First-principles data

r2SCAN ΔSCF on r2SCAN+rVV10 geometries predicts that a surface Mo atom (bonded to 10 Mo, and to N of the adsorbate; 0.1 Å above the adsorbate-free surface's top heavy atom; one of 2 alike) beside the adsorbed product of the step SiMe3(NMe2) → SiMe3* + NMe2* on bare Mo(110) (coverage 0.89 per nm²) (remark: its lab check passed, but had no case like this; the product may have lower forms) has a Mo 3d5/2 core-level binding energy (CLBE, Fermi-level reference, aligned to one measured peak) of 227.76 eV, a molybdenum 3d5/2 core-electron binding energy shift (ΔCEBE) from the same level in the substrate of -0.14 eV, an initial-state component of the Mo 3d5/2 binding energy shift with respect to the substrate line of -0.03 eV and a screening component of the substrate-referenced molybdenum 3d5/2 binding-energy shift of -0.11 eV.